Calculated properties

Al2 As2 Ga2 In1 N3 (Cm, #8) / DFT-PBEsol / average volume per atom 15.8 Å3/atom
Ti2Pd2GaSb (Ama2), at 10 GPa / DFT-PBEsol / average volume per atom 17.1 Å3/atom
Ca2 Hf1 O6 Ti1 (I4/m, #87), under an applied pressure of 3 GPa / DFT-HSE06 / calculated smallest direct gap 4.659 eV
Cl1 H3 Li1 N1 (P2$_{1}$, #4) / MACE-MPA-0+D3(BJ) (machine-learned potential) / compression modulus 20 GPa